{"formula": "bare TiN(100) versus amorphous Si3N4 with 4.3 NH2 and 4.3 NH per nm²", "case": "initial uptake of tricarbonyl(1,3-cyclohexadiene)ruthenium after the inhibitor bis(dimethylamino)dimethylsilane (100 Pa; a layer with a one-molecule gap in each cell wherever it stays), precursor at 10 Pa", "xc": "transition-state theory on optB88-vdW//r2SCAN+rVV10 (no better than guessing on published processes)", "remark": "r2SCAN+rVV10 missed its lab check on sticking probabilities; first steps on ideal surfaces, not a film's selectivity; one patch of a glass that a learned potential made; the limits are for a further step that takes 1 s or no time; the slab has a lower form; this approach missed its lab check on selectivity; uptake on TiN(100) is rough", "lower limit of log10 of the uptake rate on TiN(100) over that on Si3N4 at 150 °C": 11.2, "lower limit of log10 of the uptake rate on TiN(100) over that on Si3N4 at 350 °C": 6.6, "upper bound on log10(r_TiN(100)/r_Si3N4) at 150 °C": 12.2, "upper bound on log10(r_TiN(100)/r_Si3N4) at 350 °C": 9.5}